First-principles data

Calculations on the gas-phase formation of Ta(NH2)3Br2 and HBr from Ta(NH2)2Br3 and NH3 by protonolysis with ωB97X-D3(BJ) yield a new Ta–N bond length in the first product of 1.99 angstrom, a MBO of the newly formed Ta–N bond in product 1 of 1.22, a Ta Hirshfeld charge (first product) of 0.68 e, a r_H–Br (new bond in product 2) of 1.42 angstrom and a MBO of the newly formed H–Br bond in product 2 of 0.99.

With DFT-PBEsol, we obtain for the band of the O-H stretch of OH bonded to Ga (4 modes per cell) at the reacting site before the step O-H* + SiMe3(NMe2) → O-SiMe3* + HNMe2 on (110) face of GaAs whose topmost Ga atoms each carry one OH and whose topmost As atoms each carry one H (1.4 nm² cell) a mean internuclear distance r of the bonds taking part in the stretch of 0.974 angstrom.

With r2SCAN+rVV10, we obtain for rock salt Zn0.67Mg0.33O with In on 12.5% of the cation sites and compensating vacancies on 6.25% of the cation sites (stress-free, one quasi-random Zn23Mg16In6O48 cell) (remark: not checked against measurements) an a-axis lattice constant of 4.290 angstrom.

Calculations on an O atom (bonded to 3 In and 1 Zn; 3.76 Å from the defect) (the higher in coupling of 2 such) at interstitial H (charge -1; as a hydroxyl; nearest metals Zn at 2.3 Å, Zn at 2.4 Å, Ga at 2.7 Å, Zn at 2.9 Å and Ga at 3.0 Å) in amorphous In-Ga-Zn oxide (In:Ga:Zn = 2:1:3) with DFT-r2SCAN (remark: such values missed their lab check; a learned potential made the glass; it may ionize in a larger cell; metals trap two of the electrons, and in HSE06 such forms are almost never as stable as charge +1) yield a ¹⁷O C_Q of 2.43 MHz and an electric-field-gradient (EFG) asymmetry η of 0.79.

With HISS, we obtain for the C interstitial near the SiO2/4H-SiC(1-100) interface (6.2 Å into the 4H-SiC from interface 2, bonded to 1 C + 2 Si at charge +2, bonded to 4 Si at charge -2, Fermi level at the VBM of 4H-SiC, against graphite) (remark: one site in one model; the defect moves or rebonds away from this site; not checked against measurements) a formation energy of the defect with charge q = -2 of 12.63 eV.

Calculations on the etch step (*Ge)(*GeH)2GeCl + H2O(g) → (*Ge)(*GeH)GeCl(OH) + *GeH2 (H2O breaking the Ge-Ge chain bond) on H/Ge(110) at a coverage of one H on every top-layer Ge atom (1.36 nm² cell) with RPBE//r2SCAN+rVV10 (remark: r2SCAN+rVV10 missed its lab check on barriers) yield an intrinsic activation barrier (referenced to the adsorbed reactants) of 2.80 eV, an E(TS) − E(separated reactants) of 2.76 eV and an Ea,rev of 0.91 eV.

Calculations on an ordered monolayer of the alkyne C20H38 (R-C≡CH → RCC* + ½ H2, R = octadecyl) on unmodified TiN (100) surface (3.74 molecules per nm², 1 per cell) with BEEF-vdW on rev-vdW-DF2 geometries (remark: this kind of calculation missed its lab check; such changes were mostly too negative) yield a work function difference (coated minus uncoated) of 0.93 eV.

Calculations on a freestanding (101)-oriented HfO2 thin film 8 cation layers thick, cut from the ferroelectric orthorhombic Pca2_1 phase (polar axis c, with 1 × (O replaced by 2 Cl) on each face per 36 Å² cell) with r2SCAN+rVV10 (remark: not checked against measurements; it may have no barrier to the lower form; only metastable; the k-mesh can miss a band edge) yield an electron affinity from the bulk CBM at the positive polar surface of 2.89 eV and a bulk-based EA of the negatively polarized surface of 4.95 eV.

Calculations on copper diffusion via vacancies in TiSi [Pnma] (on Ti's site, paired with a vacancy of Ti, axes b < c < a) with DFT-r2SCAN yield a net atomic charge of Cu from Bader analysis, lowest-energy state of 0.08 e, a magnetic moment of Cu in the lowest-energy state of 0 Bohr magnetons, a relaxation volume Ω_rel of the lowest-energy state of -3.1 Å^3, a shortest Cu-Si distance in the lowest-energy state of 2.43 angstrom and a shortest Cu-Ti distance in the lowest-energy state of 3.13 angstrom.

With harmonic transition-state theory on RPBE//rev-vdW-DF2, we obtain for SiH2I2* dissociation to SiH2I* and I* on the Co/Si-terminated CoSi(100) surface at a preadsorbed CO coverage of 3.4 nm⁻² (1.17 nm² cell) (remark: an adsorbed state may be short-lived) a log10 of the forward rate coefficient in s⁻¹ at 200 °C of 8.2, a log10 of the forward rate coefficient in s⁻¹ at 300 °C of 9.0 and a log10 of the forward rate coefficient in s⁻¹ at 400 °C of 9.5.

Calculations on the recoil ejection of S from the surface of initially clean Mo(100) with 15.2 S atoms added per nm² (kick along the outward normal to the S atom, which has 3 S-Mo bonds to the surface and is outermost, 0.79 nm² cell at 0 K, one trajectory after a recoil of 6.365 eV) with r2SCAN molecular dynamics yield an outward normal displacement of S at t = 8.87 fs of 0.53 angstrom, an outward normal displacement of S at t = 19.84 fs of 1.05 angstrom, an outward normal displacement of S at t = 35.14 fs of 1.57 angstrom, an outward normal displacement of S at t = 56.75 fs of 2.07 angstrom and an outward normal displacement of S at t = 82.22 fs of 2.52 angstrom.

With DFT-PBEsol, we obtain for the band of the C-H stretch of CH bonded to two C and Ir (2 modes per cell) at the reacting site after the step Pt(MeCp)Me3 → Pt(MeCp)Me2* + Me* on clean Ir(111) (1.0 nm² cell) (remark: other bonds also changed, which the equation doesn't show; the product may have lower forms) a mean internuclear distance r of the bonds taking part in the stretch of 1.107 angstrom.